Simulation summary

| compound | space group | method | result |
|---|---|---|---|
| Ti4NbB6 | Cmmm | r2SCAN | worst-axis resistivity scaling figure of merit ρ<sub>0</sub> × λ 24.6 ×10⁻¹⁶ Ω m² |
| HfNbAg2Ge4 | P4mm | r2SCAN | worst-axis resistivity scaling figure of merit ρ<sub>0</sub> × λ 52.4 ×10⁻¹⁶ Ω m² |
| tetragonal Sn<sub>4</sub>Ga<sub>3</sub>PdBa<sub>2</sub> | P-4m2 | r2SCAN | worst-axis resistivity scaling figure of merit ρ<sub>0</sub> × λ 96.2 ×10⁻¹⁶ Ω m² |
| hexagonal AgGdSi | P-62m | r2SCAN | worst-axis resistivity scaling figure of merit ρ<sub>0</sub> × λ 198 ×10⁻¹⁶ Ω m² |
| Sc-Pd-Zn-Ga compound Sc4Pd2ZnGa | R-3m, #166 | r2SCAN | worst-axis resistivity scaling figure of merit ρ<sub>0</sub> × λ 11.1 ×10⁻¹⁶ Ω m² |
| rhombohedral Mo<sub>3</sub>VZr<sub>2</sub> | R-3m | r2SCAN | worst-axis resistivity scaling figure of merit ρ<sub>0</sub> × λ 17.2 ×10⁻¹⁶ Ω m² |
| orthorhombic Al<sub>2</sub>IrLa | Cmcm | r2SCAN | worst-axis resistivity scaling figure of merit ρ<sub>0</sub> × λ 18.1 ×10⁻¹⁶ Ω m² |
| YCo2Sn2 | P21/m | r2SCAN | worst-axis resistivity scaling figure of merit ρ<sub>0</sub> × λ 43.0 ×10⁻¹⁶ Ω m² |
| hexagonal CoY<sub>2</sub>Si<sub>3</sub> | P6/mmm | r2SCAN | worst-axis resistivity scaling figure of merit ρ<sub>0</sub> × λ 23.5 ×10⁻¹⁶ Ω m² |
| tetragonal Ag<sub>2</sub>MgSb | P4/mmm | r2SCAN | worst-axis resistivity scaling figure of merit ρ<sub>0</sub> × λ 17.3 ×10⁻¹⁶ Ω m² |
| orthorhombic In<sub>3</sub>Ag<sub>9</sub>Sr<sub>2</sub> | Cmcm | r2SCAN | worst-axis resistivity scaling figure of merit ρ<sub>0</sub> × λ 24.8 ×10⁻¹⁶ Ω m² |
| tetragonal AuAgZr<sub>6</sub> | I4/mmm | r2SCAN | worst-axis resistivity scaling figure of merit ρ<sub>0</sub> × λ 27.3 ×10⁻¹⁶ Ω m² |
| tetragonal Mo<sub>4</sub>Ta<sub>3</sub>Ti | P4/mmm | r2SCAN | worst-axis resistivity scaling figure of merit ρ<sub>0</sub> × λ 5.98 ×10⁻¹⁶ Ω m² |
| Ca3Au4Si2 | C2/m | r2SCAN | worst-axis resistivity scaling figure of merit ρ<sub>0</sub> × λ 50.2 ×10⁻¹⁶ Ω m² |
| tetragonal AlNi<sub>6</sub>Si | P4/mmm | r2SCAN | worst-axis resistivity scaling figure of merit ρ<sub>0</sub> × λ 13.9 ×10⁻¹⁶ Ω m² |
| monoclinic BiCoAs | P2<sub>1</sub>/c | r2SCAN | worst-axis resistivity scaling figure of merit ρ<sub>0</sub> × λ 241 ×10⁻¹⁶ Ω m² |
| hexagonal Cu<sub>3</sub>Ni<sub>2</sub>Sr | P6/mmm | r2SCAN | worst-axis resistivity scaling figure of merit ρ<sub>0</sub> × λ 14.1 ×10⁻¹⁶ Ω m² |
| Ca2Pt2Ge | C2/c | r2SCAN | worst-axis resistivity scaling figure of merit ρ<sub>0</sub> × λ 37.4 ×10⁻¹⁶ Ω m² |
| orthorhombic AuLaCa<sub>2</sub> | Pnma | r2SCAN | worst-axis resistivity scaling figure of merit ρ<sub>0</sub> × λ 40.7 ×10⁻¹⁶ Ω m²; degree of transport spin polarisation 17 % |
| monoclinic GaCoZr<sub>3</sub> | C2/m | r2SCAN | worst-axis resistivity scaling figure of merit ρ<sub>0</sub> × λ 25.2 ×10⁻¹⁶ Ω m² |
| rhombohedral Al<sub>2</sub>Zn<sub>15</sub>Sc<sub>2</sub> | R-3m | r2SCAN | worst-axis resistivity scaling figure of merit ρ<sub>0</sub> × λ 23.4 ×10⁻¹⁶ Ω m² |
| tetragonal InAgHf<sub>2</sub> | P4/mmm | r2SCAN | worst-axis resistivity scaling figure of merit ρ<sub>0</sub> × λ 19.0 ×10⁻¹⁶ Ω m² |
| Sc8MgNi2 | C2/m | r2SCAN | worst-axis resistivity scaling figure of merit ρ<sub>0</sub> × λ 99.9 ×10⁻¹⁶ Ω m² |
| BaCu5P3 | Cmcm | r2SCAN | worst-axis resistivity scaling figure of merit ρ<sub>0</sub> × λ 42.8 ×10⁻¹⁶ Ω m² |